Simulation summary

Q: What does r2SCAN+rVV10 give for a 3-atom Rh cluster on TiN(111), with a full layer of O in the places of the next N (unreacted with the surface) (remark: this method missed its lab check; rests on an intact structure that is metastable against reacting with the surface; an idealized termination)?
A: The energy of the heaped or upright form less the flat-lying form is 0.43 eV.

Q: What does GGA-PBEsol give for a 4-atom Ta cluster on α-cristobalite SiO2(101) with 4.9 F per nm² (unreacted with the surface) (remark: the same calculation in r2SCAN+rVV10 missed its lab check; rests on an intact structure that is metastable against reacting with the surface)?
A: The energy of the heaped or upright form less the flat-lying form is -1.03 eV.

Task: estimate the rev-vdW-DF2 result for a cluster of 6 Cu atoms on the bare (0001) surface of α-Al2O3 (unreacted with the surface) (remark: the same calculation in r2SCAN+rVV10 missed its lab check; the flat form isn't level).
Answer: energy of the heaped or upright form less the flat-lying form 0.45 eV

Q: What does GGA-PBEsol give for In_3 cluster on Si(100)-(2×1) with H on both dimer atoms, one apiece (unreacted with the surface) (remark: the same calculation in r2SCAN+rVV10 missed its lab check; rests on an intact structure that is metastable against reacting with the surface; the flat form isn't level)?
A: The energy of the heaped or upright form less the flat-lying form is 0.85 eV.